Calculated properties

When Ag2AuGaY4 [R-3m, no. 166] is calculated with r²SCAN, the calculated band gap E_g is 0.00 eV. We ran r²SCAN on Pd2ZrIn [P63/mmc] and found that its per-atom electron population of the occupied Pd(4d) states is 9.2, its E_F-referenced center of mass of the occupied Pd 4d partial DOS is -3.49 eV, its per-atom electron population of the occupied Zr(4d) states is 2.8, its E_F-referenced center of mass of the occupied Zr 4d partial DOS is -2.27 eV, its per-atom electron population of the occupied In(5s) states is 1.2 and its E_F-referenced center of mass of the occupied In 5s partial DOS is -6.15 eV. We ran r²SCAN on AsGeLaNi2 [P4/nmm, no. 129] and found that its V/N is 16.9 Å^3/atom. When V3Cr2Rh [P4/mmm] is calculated with r²SCAN, the electric field gradient (EFG) V_zz at chromium nuclei is 1.49 ×10²¹ V/m², the EFG asymmetry (Cr) is 0.00, the magnitude of C_Q(Cr) is 5.39 MHz, the highest-frequency Cr NQR line is 2.70 MHz, the electric field gradient (EFG) V_zz at rhodium nuclei is -3.96 ×10²¹ V/m² and the EFG asymmetry (Rh) is 0.00. We ran r²SCAN+rVV10 shifted to the HSE06 gap on Po3Rb3SeTa [R3m, no. 160] and found that its calculated absorption threshold measured from the band-gap energy is 0.03 eV, its energy at which direct absorption first reaches 10 per micrometre is 2.29 eV, its direct absorption coefficient at 589 nm is 3.8 per μm and its theoretical maximum power conversion efficiency of a 0.5 μm thick solar cell from direct absorption is 25.6 %. We ran r²SCAN+U on F6K2MgNi [P4/mmm, no. 123] and found that its formation enthalpy is -3.13 eV/atom. When AsCaOSc [Pmma, no. 51] is calculated with r²SCAN shifted to the HSE06 gap, the refractive index extrapolated to infinite wavelength is 3.35, the electronic part of the relative permittivity (ε_el) is 11.2, the RI at 589 nm is 2.87, the long-wavelength birefringence is 1.795, the Δn(589 nm) is 0.928 and the energy at which direct absorption first reaches 1 per micrometre is 0.60 eV. We ran r²SCAN on GaLa2OY [P4/mmm, no. 123] and found that its per-atom electron population of the occupied Ga(4s) states is 1.2, its E_F-referenced center of mass of the occupied Ga 4s partial DOS is -5.94 eV, its per-atom electron population of the occupied Ga(4p) states is 2.2, its E_F-referenced center of mass of the occupied Ga 4p partial DOS is -1.56 eV, its per-atom electron population of the occupied O(2p) states is 4.7 and its E_F-referenced center of mass of the occupied O 2p partial DOS is -5.91 eV.